compound & symmetry & case & theory & result \\
\hline
ordered Mg$_{0.5}$Zn$_{0.5}$O & Pmc2$_{1}$, orthorhombic & point defect $\mathrm{Au_{Mg}}$, an ordered alloy & DD-RSH-CAM & closest gold–oxygen distance, charge state +3 1.94 angstrom; magnitude of the Au displacement from its lattice site for defect charge +3 1.19 angstrom; closest gold–oxygen distance, charge state +2 1.97 angstrom; magnitude of the Au displacement from its lattice site for defect charge +2 0.46 angstrom; closest gold–oxygen distance, charge state +1 2.06 angstrom; magnitude of the Au displacement from its lattice site for defect charge +1 0.27 angstrom \\
rhombohedral BaTiO3 & R3m & Au on Ti's site & DD-RSH-CAM & closest gold–oxygen distance, charge state -3 2.25 angstrom; magnitude of the Au displacement from its lattice site for defect charge -3 0.01 angstrom \\
wurtzite BeO & P63mc & Au on Be's site & DFT-HSE06 & closest gold–oxygen distance, charge state -1 2.06 angstrom; magnitude of the Au displacement from its lattice site for defect charge -1 0.10 angstrom; closest gold–beryllium distance, charge state -3 2.19 angstrom; magnitude of the Au displacement from its lattice site for defect charge -3 0.14 angstrom \\